DFT results

(110)-oriented HfMnIrRh surface [F-43m, no. 216], 4.4 Å thick
functional: HISS
electronic DOS in a window of about ±0.2 eV centered on the Fermi energy: 0.326 states/eV per atom
spin polarisation of the electronic states near the Fermi level: 11.75 %
max. atomic spin moment m_s: 4.425 Bohr magnetons

Y2Hf2Ir3 [R-3m], (10-11) surface, 11.7 Å film
functional: DFT (r2SCAN)
electronic DOS in a window of about ±0.2 eV centered on the Fermi energy: 0.565 states/eV per atom

(001)-oriented Pt2Ag surface [P2_1/m, no. 11], 8.3 Å thick
functional: DFT-LDA
electronic DOS in a window of about ±0.2 eV centered on the Fermi energy: 1.163 states/eV per atom

RhGa4 [P-421c]
functional: optB86b-vdW
electronic DOS in a window of about ±0.2 eV centered on the Fermi energy: 0.283 states/eV per atom

TaW3N4 [P-6m2, no. 187]
functional: vdW-DF3-opt2
electronic DOS in a window of about ±0.2 eV centered on the Fermi energy: 0.427 states/eV per atom

(110)-oriented V2Pt3 surface [I4/mmm, no. 139], 3.8 Å thick
functional: DFT (PBEsol)
remark: doubtful
electronic DOS in a window of about ±0.2 eV centered on the Fermi energy: 1.346 states/eV per atom

PtNi2Al3 [P-3m1], (10-10) surface, 7.2 Å film
functional: TM
remark: doubtful
electronic DOS in a window of about ±0.2 eV centered on the Fermi energy: 0.473 states/eV per atom

Fe3PtNi2 [P4/mmm, no. 123]
functional: DFT (PBEsol)
electronic DOS in a window of about ±0.2 eV centered on the Fermi energy: 0.690 states/eV per atom
spin polarisation of the electronic states near the Fermi level: -46.32 %
polycrystalline shear modulus in the Voigt-Reuss-Hill approximation: 107.2 GPa
VRH Young's modulus: 276.8 GPa
elastic stiffness constant C11: 421.7 GPa
elastic stiffness constant C12: 77.27 GPa

(110)-oriented ordered SrMg0.5Zn0.5 surface [P4/mmm, no. 123], 8.2 Å thick
functional: DFT (PBEsol)
remark: doubtful
electronic DOS in a window of about ±0.2 eV centered on the Fermi energy: 1.038 states/eV per atom

(110)-oriented Sr4Mg3Ag surface [P4/mmm, no. 123], 11.4 Å thick
functional: DFT (PBEsol)
remark: doubtful
electronic DOS in a window of about ±0.2 eV centered on the Fermi energy: 0.965 states/eV per atom

ZrSeTe [C2/m, no. 12]
functional: DFT (r2SCAN)
electronic DOS in a window of about ±0.2 eV centered on the Fermi energy: 0.078 states/eV per atom

(001)-oriented Ni5SnAs2 surface [Immm, no. 71], 16.7 Å thick
functional: DFT (PBEsol)
electronic DOS in a window of about ±0.2 eV centered on the Fermi energy: 0.643 states/eV per atom

(110)-oriented BaSr4Ca8 surface [C2/m, no. 12], 15.5 Å thick
functional: hybrid DFT (HSE06)
electronic DOS in a window of about ±0.2 eV centered on the Fermi energy: 0.975 states/eV per atom

(001)-oriented CaNiGa2 surface [Cmcm, no. 63], 6.9 Å thick
functional: DFT (r2SCAN)
remark: doubtful
electronic DOS in a window of about ±0.2 eV centered on the Fermi energy: 0.454 states/eV per atom

Y3AlSe2, (001) film, about 13 Å thick (on the ordered crystal's own axes)
functional: hybrid DFT (HSE06)
electronic DOS in a window of about ±0.2 eV centered on the Fermi energy: 0.145 states/eV per atom

(100)-oriented ordered Pt2Ge0.2Si0.8 surface [C2/m, no. 12], 10.2 Å thick
functional: DFT (PBEsol)
electronic DOS in a window of about ±0.2 eV centered on the Fermi energy: 0.351 states/eV per atom

(001)-oriented Ti5WRu6 surface [Immm, no. 71], 12.9 Å thick
functional: DFT (PBEsol)
electronic DOS in a window of about ±0.2 eV centered on the Fermi energy: 0.632 states/eV per atom

(110)-oriented HgSnBi2 surface [Fm-3m, no. 225], 13.5 Å thick
functional: hybrid DFT (HSE06)
remark: doubtful
electronic DOS in a window of about ±0.2 eV centered on the Fermi energy: 0.381 states/eV per atom

(001)-oriented Mg2PdSn2 surface [I4_1/amd, no. 141], 9.8 Å thick
functional: hybrid DFT (HSE06)
remark: doubtful
electronic DOS in a window of about ±0.2 eV centered on the Fermi energy: 0.359 states/eV per atom

(0001)-oriented Pd3Te2 surface [R32, no. 155], 7.9 Å thick
functional: SG4
electronic DOS in a window of about ±0.2 eV centered on the Fermi energy: 0.937 states/eV per atom

Y2ZnIn, (110) slab, approximately 8 Å thick, with Cd on the outermost In sites
functional: vdW-DF3-opt2
remark: doubtful
electronic DOS in a window of about ±0.2 eV centered on the Fermi energy: 1.001 states/eV per atom

(010)-oriented NbPtGe surface [Pnma, no. 62], 5.9 Å thick
functional: r2SCAN+SOC
electronic DOS in a window of about ±0.2 eV centered on the Fermi energy: 0.706 states/eV per atom

(110)-oriented HfTiMoCu surface [P4mm, no. 99], 9.1 Å thick
functional: DFT (PBEsol)
electronic DOS in a window of about ±0.2 eV centered on the Fermi energy: 0.959 states/eV per atom

(100)-oriented Pt6Ni5Al surface [C2/m, no. 12], 12.9 Å thick
functional: DFT (r2SCAN)
electronic DOS in a window of about ±0.2 eV centered on the Fermi energy: 0.823 states/eV per atom
spin polarisation of the electronic states near the Fermi level: -53.25 %
max. atomic spin moment m_s: 0.984 Bohr magnetons

ScAu5 [P-62m], (10-10) surface, 17.3 Å film
functional: WC
electronic DOS in a window of about ±0.2 eV centered on the Fermi energy: 0.487 states/eV per atom

(110)-oriented ordered MoGe0.5Si1.5 surface [P4mm, no. 99], 4.6 Å thick
functional: DFT (r2SCAN)
electronic DOS in a window of about ±0.2 eV centered on the Fermi energy: 0.619 states/eV per atom

(110)-oriented Nb5Mo surface [P4/mmm, no. 123], 9.2 Å thick
functional: DFT-LDA
electronic DOS in a window of about ±0.2 eV centered on the Fermi energy: 1.185 states/eV per atom

(110)-oriented AuGa surface [Pnma, no. 62], 6.2 Å thick
functional: hybrid DFT (HSE06)
electronic DOS in a window of about ±0.2 eV centered on the Fermi energy: 0.235 states/eV per atom

Y5InTe4, (001) film, about 9 Å thick (on the ordered crystal's own axes), with Ga for the outermost In
functional: hybrid DFT (HSE06)
electronic DOS in a window of about ±0.2 eV centered on the Fermi energy: 0.307 states/eV per atom

HfTi4C2N3 [C2/m, no. 12]
functional: r2SCAN+SOC
electronic DOS in a window of about ±0.2 eV centered on the Fermi energy: 0.320 states/eV per atom

(101)-oriented MoFe2Pt3 surface [P4/mmm, no. 123], 10.5 Å thick
functional: WC
electronic DOS in a window of about ±0.2 eV centered on the Fermi energy: 0.914 states/eV per atom
spin polarisation of the electronic states near the Fermi level: -36.81 %
max. atomic spin moment m_s: 3.261 Bohr magnetons

(110)-oriented RuCo4Al5 surface [P4/mmm, no. 123], 8.1 Å thick
functional: DFT (PBEsol)
electronic DOS in a window of about ±0.2 eV centered on the Fermi energy: 0.863 states/eV per atom